Calculated properties

Compound & Symmetry & Case & Method & Specific surface energy [J/m²] \\
\hline
Er$_{2}$Hg$_{3}$Ga & P3m1, trigonal & (01$\bar{1}$3)-oriented surface & r2SCAN meta-GGA & 1.0 \\
Ta3Zn3N & Fd-3m & (111) surface & r2SCAN meta-GGA & 2.2 \\
LaGa$_{6}$ & P4/mmm, tetragonal & (110)-oriented surface & r2SCAN meta-GGA & 0.9 \\
Sn$_{3}$SbTe$_{2}$ & P$\bar{3}$m1, trigonal & (01$\bar{1}$2)-oriented surface & r²SCAN+rVV10 & 0.4 \\